Computed values

Q: What does PBEsol+DMFT give for TiCrP (#189)?
A: The largest screened d-shell local moment in the paramagnetic phase is 0.257 μB, the max. instantaneous d moment is 1.920 μB and the quasiparticle mass renormalization is 1.278.

Task: estimate the OFR2 result for V₃Fe₂Pt (#156) (remark: doubtful).
Answer: average DOS within approximately ±0.2 eV of the Fermi level 1.247 states/eV per atom, spin polarisation of the electronic states near the Fermi level -18.31 % and largest local magnetic moment (spin contribution) 2.450 μB